DFT results

We ran transition-state theory on rev-vdW-DF2//r2SCAN+rVV10 on the reaction [C6H5O3P]H* + Hf(NMe2)4 → [C6H5O3P]Hf(NMe2)3* + HNMe2 (Hf(NMe2)4 = tetrakis(dimethylamido)hafnium) at a full inhibitor layer of phenylphosphonic acid (bound by PhPO3H2 + OH* → PC6H5O3* + H* + H2O; 3.3 per nm²) on a-HfO₂ (6.7 OH/nm²) (1.19 nm² cell, gas at 10 Pa) (remark: not checked against measurements; from a constrained structure, not a true saddle; one patch of a glass that a learned potential made; the separated products may be too high; the top may be a constrained point on the way into the layer; with estimated vibrations) and found that its log10 of net reaction events per site per second at 150 °C, disregarding competing reactions is -10.9, its log10 of net reaction events per site per second at 250 °C, disregarding competing reactions is -9.8 and its log10 of net reaction events per site per second at 350 °C, disregarding competing reactions is -9.1. When the reaction C6H5* + H2O → C6H6 + OH* at a full inhibitor layer of C6H6 (bound by C6H6 → C6H5* + ½ H2; 2.7 per nm²) on W(110) (clean surface) (1.48 nm² cell, gas at 10 Pa) is calculated with transition-state theory on r2SCAN+rVV10 (remark: this method missed its lab check on layers' densities and losses; includes a rearrangement of the surface; the loss may only thin the layer), the log10 of net reaction events per site per second at 150 °C, disregarding competing reactions is -2.8, the log10 of net reaction events per site per second at 250 °C, disregarding competing reactions is -1.3, the log10 of net reaction events per site per second at 350 °C, disregarding competing reactions is -0.2 and the log10 of net reaction events per site per second at 450 °C, disregarding competing reactions is 0.5. We ran transition-state theory on r2SCAN+rVV10 on the reaction C7H5O2* → C7H5O* + O* at a full inhibitor layer of benzoic acid (bound by PhCOOH → C7H5O2* + ½ H2; 5.6 per nm²) on bare TiN(100) (1.78 nm² cell) (remark: this method missed its lab check on layers' densities and losses; faster ways of decomposing weren't searched; the product can fall back, so it assumes a further step that takes 1 s; the products may lie far above their lowest places; with estimated vibrations) and found that its log10 of net reaction events per site per second at 150 °C, disregarding competing reactions is -27.3, its log10 of net reaction events per site per second at 250 °C, disregarding competing reactions is -22.1, its log10 of net reaction events per site per second at 350 °C, disregarding competing reactions is -18.6 and its log10 of net reaction events per site per second at 450 °C, disregarding competing reactions is -16.1. When the reaction Hf(NMe2)4 → HfC6H18N3* + C2H6N* (Hf(NMe2)4 = tetrakis(dimethylamido)hafnium) at a full inhibitor layer of aniline (bound by aniline → C6H6N* + ½ H2; 3.9 per nm²), less one molecule per cell, on (110)-oriented Mo with a (2×1) superstructure of O in threefold hollows (one O per two surface Mo atoms) (1.82 nm² cell, gas at 10 Pa) is calculated with transition-state theory on rev-vdW-DF2//r2SCAN+rVV10 (remark: not checked against measurements; from a constrained structure, not a true saddle; the inhibitors move aside, over an unknown barrier; the product can fall back, so it assumes a further step that takes 1 s; the top may be a constrained point on the way into the layer; with estimated vibrations), the log10 of net reaction events per site per second at 150 °C, disregarding competing reactions is -25.6, the log10 of net reaction events per site per second at 250 °C, disregarding competing reactions is -24.6 and the log10 of net reaction events per site per second at 350 °C, disregarding competing reactions is -24.0. We ran transition-state theory on r2SCAN+rVV10 on the reaction O-H* + Ru(tmm)(CO)3 → O-Ru(CO)3(tmm·H)* (Ru(tmm)(CO)3 = tricarbonyl(trimethylenemethane)ruthenium) at a full inhibitor layer of (dimethylamino)trimethylsilane (bound by SiMe3(NMe2) + H* → SiC3H9* + C2H7N; 2.3 per nm²), less one molecule per cell, on hydroxylated rutile SnO2(110), with 4.7 terminal OH and 4.7 bridging OH per nm² (1.29 nm² cell, gas at 10 Pa) (remark: not checked against measurements; sensitive to the slab's thickness; the product can fall back, so it assumes a further step that takes 1 s; with estimated vibrations) and found that its log10 of net reaction events per site per second at 150 °C, disregarding competing reactions is -9.2, its log10 of net reaction events per site per second at 250 °C, disregarding competing reactions is -9.4 and its log10 of net reaction events per site per second at 350 °C, disregarding competing reactions is -10.1. We ran transition-state theory on optB88-vdW//r2SCAN+rVV10 on the reaction HfCp(NMe2)3 → Hf(C5H5)(NMe2)2* + NMe2* (HfCp(NMe2)3 = (cyclopentadienyl)tris(dimethylamido)hafnium) on pristine cubic TaN(100), distorted (1.54 nm² cell, gas at 10 Pa) (remark: r2SCAN+rVV10 missed its lab check on sticking probabilities; a structure isn't fully relaxed; includes a rearrangement of the surface; its electronic state is in doubt; the ideal slab's distortion is peculiar to this cell) and found that its log10 of net reaction events per site per second at 150 °C, disregarding competing reactions is 4.1, its log10 of net reaction events per site per second at 250 °C, disregarding competing reactions is 4.1, its log10 of net reaction events per site per second at 350 °C, disregarding competing reactions is 4.0 and its log10 of net reaction events per site per second at 450 °C, disregarding competing reactions is 3.9. We ran transition-state theory on rev-vdW-DF2//r2SCAN+rVV10 on the reaction C2H2N3* + H2 → triazole + H* at a full inhibitor layer of 1,2,4-triazole (bound by triazole → C2H2N3* + ½ H2; 5.4 per nm²) on Cu(111) (clean surface) (1.48 nm² cell, gas at 10 Pa) (remark: r2SCAN+rVV10 missed its lab check on layers' densities and losses; a higher saddle may lie on the way; a lower path may exist; an unconfirmed saddle; the loss may only thin the layer; with estimated vibrations) and found that its log10 of net reaction events per site per second at 150 °C, disregarding competing reactions is -9.1, its log10 of net reaction events per site per second at 250 °C, disregarding competing reactions is -6.7, its log10 of net reaction events per site per second at 350 °C, disregarding competing reactions is -4.9 and its log10 of net reaction events per site per second at 450 °C, disregarding competing reactions is -3.7. When the reaction Ru(tmm)(CO)3 → Ru(tmm)(CO)2* + CO* (Ru(tmm)(CO)3 = tricarbonyl(trimethylenemethane)ruthenium) at a full inhibitor layer of 3-hexyne (bound by hexyne → C6H9* + ½ H2; 3.4 per nm²) on Co(0001) (clean surface) (1.47 nm² cell, gas at 10 Pa) is calculated with transition-state theory on rev-vdW-DF2//r2SCAN+rVV10 (remark: not checked against measurements; from a constrained structure, not a true saddle; the top is only an upper limit; the top may be a constrained point on the way into the layer; with estimated vibrations), the log10 of net reaction events per site per second at 150 °C, disregarding competing reactions is -25.8, the log10 of net reaction events per site per second at 250 °C, disregarding competing reactions is -21.1 and the log10 of net reaction events per site per second at 350 °C, disregarding competing reactions is -17.9. When the reaction N-H* + Ru(tmm)(CO)3 → N-Ru(CO)3(tmm·H)* (Ru(tmm)(CO)3 = tricarbonyl(trimethylenemethane)ruthenium) at a full inhibitor layer of pinacolborane (bound by HBpin + H* → BC6H12O2* + H2; 1.7 per nm²), less one molecule per cell, on amorphous Si3N4 with 4.3 NH2 and 4.3 NH per nm² (1.16 nm² cell, gas at 10 Pa) is calculated with transition-state theory on r2SCAN+rVV10 (remark: not checked against measurements; its edge-sharing tetrahedra may be unusually reactive; one patch of a glass that a learned potential made; the product can fall back, so it assumes a further step that takes 1 s; the slab has a lower form; with estimated vibrations), the log10 of net reaction events per site per second at 150 °C, disregarding competing reactions is -11.5, the log10 of net reaction events per site per second at 250 °C, disregarding competing reactions is -11.9 and the log10 of net reaction events per site per second at 350 °C, disregarding competing reactions is -12.1. We ran transition-state theory on r2SCAN+rVV10 on the reaction [C2H3O2]* + Ru(PhEt)(Et-chd) → [C2H3O2]Ru(PhEt)* + Et-chd (Ru(PhEt)(Et-chd) = (1-ethyl-1,4-cyclohexadiene)(ethylbenzene)ruthenium) at a full inhibitor layer of acetic acid (bound by AcOH + OH* → C2H3O2* + H2O; 0.7 per nm²) on SiOCH, modeled as methylated amorphous SiO₂ with 2.8 Si-CH₃ and 1.4 OH per nm² (1.45 nm² cell, gas at 10 Pa) (remark: not checked against measurements; crowded by its periodic images; no saddle was found; one patch of a glass that a learned potential made; the products lie above the transition state; the slab may have a lower form; with estimated vibrations) and found that its log10 of net reaction events per site per second at 150 °C, disregarding competing reactions is -27.4, its log10 of net reaction events per site per second at 250 °C, disregarding competing reactions is -21.3 and its log10 of net reaction events per site per second at 350 °C, disregarding competing reactions is -17.2. We ran transition-state theory on optB88-vdW//r2SCAN+rVV10 on the reaction RuO4 → RuO3* + O* at a full inhibitor layer of butyltrihydroxysilane (bound by Si(nBu)(OH)3 → SiC4H11O3* + ½ H2; 5.1 per nm²), less one molecule per cell, on Ru(0001) (clean surface) (1.57 nm² cell, gas at 10 Pa) (remark: not checked against measurements; from a constrained structure, not a true saddle; the adsorbed precursor is ionized, so this holds only at about one per cell; the reference layer relaxed to a lower form; the top may be a constrained point on the way into the layer; with estimated vibrations) and found that its log10 of net reaction events per site per second at 150 °C, disregarding competing reactions is 0.6, its log10 of net reaction events per site per second at 250 °C, disregarding competing reactions is 2.1 and its log10 of net reaction events per site per second at 350 °C, disregarding competing reactions is 2.0. We ran transition-state theory on HSE06-D3(BJ)//r2SCAN+rVV10 on the reaction O-H* + Mo(PhEt)2 → O-Mo(PhEt)(PhEt·H)* (Mo(PhEt)2 = bis(ethylbenzene)molybdenum) on amorphous MoO3 with 4.1 OH per nm² (a model of molybdenum's native oxide) (1.46 nm² cell, gas at 10 Pa) (remark: r2SCAN+rVV10 missed its lab check on sticking probabilities; a higher saddle may lie on the way; a lower path may exist; one patch of a glass that a learned potential made; other bonds change too; the product can fall back, so it assumes a further step that takes 1 s; with estimated vibrations) and found that its log10 of net reaction events per site per second at 150 °C, disregarding competing reactions is -12.6, its log10 of net reaction events per site per second at 250 °C, disregarding competing reactions is -10.3, its log10 of net reaction events per site per second at 350 °C, disregarding competing reactions is -8.7 and its log10 of net reaction events per site per second at 450 °C, disregarding competing reactions is -7.6.